First-principles data

DFT-PBEsol predicts that AgPdSn₄ [#123] (remark: without LO-TO splitting) has a highest Γ-point phonon frequency of 154 cm⁻¹. PET-OMat-S (machine-learned potential) predicts that AuCu₃Pd [#8] (at 12 GPa) has an average volume per atom of 12.9 A^3/atom.